First-principles data

Q: What does r²SCAN + spin-orbit coupling + Boltzmann transport with a constant mean free path give for Mo6AgSe8 (#148) (after r2SCAN structural relaxation) (remark: the same calculation in r2SCAN missed its lab check)?
A: The apparent carrier density from the size of the mean Hall coefficient at 295 K is 2.40 ×10²² cm⁻³ and the Hall mobility at 295 K per nm of mean free path is 0.635 cm²/(V s).

Q: What does HSE06 + Boltzmann transport with a constant mean free path give for YTe2 (#129) (after r2SCAN structural relaxation) (remark: the same calculation in r2SCAN missed its lab check; without dispersion, so weakly bound layers or chains may lie too far apart; may not be converged; so anisotropic that a polycrystal's value can lie far from the mean; numerically unsure, as it hardly conducts in one direction)?
A: The apparent carrier density from the size of the mean Hall coefficient at 295 K is 2.11 ×10²² cm⁻³.

Task: estimate the PBE0-D3(BJ)//ωB97X-D3(BJ) result for the gas-phase dissociative electron attachment e⁻ + c-C5HF7 → C5HF6 (SMILES F[C]1C(F)=CC(F)(F)C1(F)F) + F⁻ (parent molecule: 1,3,3,4,4,5,5-heptafluorocyclopentene) (remark: not checked against measurements).
Answer: thermochemical threshold energy at 0 K 1.04 eV

Task: estimate the r²SCAN result for the fluorine-on-oxygen substitutional defect in InGaZnO4 (amorphous, low density, 5.53 g/cm³) (site average, E_F at the conduction-band edge, referenced to ½F2 and ½O2) (remark: a learned potential made the glass; not checked against measurements; some of its traps are shallow in r2SCAN, and may ionise in a larger cell).
Answer: formation energy (charge -1) 0.33 eV

Task: estimate the RPBE at r²SCAN's lattice result for the Al-H pair (Al_Hf–H_i) in polar orthorhombic HfO2 (#29) (charge -2, C1 symmetry, local vibrational mode: the 2nd highest of 3).
Answer: harmonic wavenumber (96-site cell, one k-point) 1180 cm-1

Q: What does PBEsol give for lanthanum-doped wurtzite GaN (33.3% of cation sites) ((0001) film, +3% epitaxial strain, one Ga32La16N48 SQS supercell, single-domain state) (remark: not checked against measurements)?
A: The piezoelectric constant e33 is 1.31 C/m², the piezoelectric constant e31 is -0.74 C/m², the piezoelectric constant e15 is -0.47 C/m² and the piezoelectric constant e31,f of a clamped film is -1.38 C/m².

Task: estimate the PBEsol result for the step along [1-10] on the (110) surface of Mo (Im-3m) (unreconstructed, one layer high, from the vicinal (3 3 -2) surface with terraces 4.7 Å wide, for the Mo atom with 7 neighbours within 3.25 Å).
Answer: outward displacement from the bulk site (normal to the vicinal surface) -0.25 Å, mean change in its bond lengths from the bulk -4.6 % and centre of its occupied d states (relative to the Fermi level) -2.14 eV

Task: estimate the rev-vdW-DF2 result for the reaction CO2* → CO* + O* on Al/Ni-terminated NiAl(110) precovered with 8.5 CO per nm² (A = 0.94 nm²) (remark: this method missed its lab check on clean surfaces' barriers; the surface itself rearranges; it binds differently on the clean surface).
Answer: energy of the transition state less that on the clean surface, both relative to the gas 0.80 eV

Q: What does LDA on r²SCAN+rVV10 geometries give for a free-standing θ-Al2O3(100) slab (C2/m) with 6 cation layers (Miller indices based on a 11.8 × 2.9 × 5.6 Å unit cell, relaxed in-plane lattice constants, areas taken before relaxation, unpassivated) (remark: not checked against measurements)?
A: The surface energy (mean of both faces) is 0.9 J/m², the energy relative to the bulk α (corundum, R-3c) phase is 275.8 meV per cation, the energy of the crystal that it was cut from relative to the bulk α (corundum, R-3c) phase is 127.8 meV per cation and the magnitude of the difference between its faces' vacuum levels is 0.00 eV.

Q: What does r²SCAN give for a Zn atom (bonded to 4 O; 2.98 Å from the defect) at an O vacancy holding two H (charge +2; as one H on metal and a hydroxyl; the missing O was bonded to 2 Ga and 1 Zn; nearest metals Ga at 1.7 Å, Zn at 1.9 Å, Ga at 2.5 Å, Ga at 3.1 Å and In at 3.5 Å) in amorphous In-Ga-Zn oxide (In:Ga:Zn = 1:3:2) (remark: such values missed their lab check; a learned potential made the glass)?
A: The quadrupole coupling C_Q of ⁶⁷Zn is -27.1 MHz and the field-gradient asymmetry η is 0.58.

Task: estimate the HSE06 result for an O atom (bonded to 1 Si at 1.64 Å and 2 Hf at 2.10 to 2.40 Å; 1.3 Å into the amorphous SiO2 from the SiO2/HfO2 interface nearest the channel's upper face) in a stack of HfO2/SiO2 on Si(001) (model 2) (remark: one small model of the interface).
Answer: intrinsic-atomic-orbital (IAO) charge of O (ground state) -0.87 e

Task: estimate the r²SCAN+rVV10 result for the reaction Si-O + HCl → Si-Cl + H-O of one molecule with one Si-O bond in amorphous organosilicate dielectric (SiCOH) with a CH2 bridge fraction of 0.25 (model composition Si32C16O48H32) (representative scissile bond of 1.62 Å, attacked Si center bearing 3 O and 1 C, departing O 2-fold coordinated by Si with a bond angle of 142°) (remark: the glass is a bond-switching model; the highest of 2 saddles; rough, as the saddle's unstable mode wasn't resolved; the attacked bond doesn't fully break; a higher saddle may lie on the way).
Answer: zero-point correction to the transition-state energy (relative to the free gas and the empty glass) 0.13 eV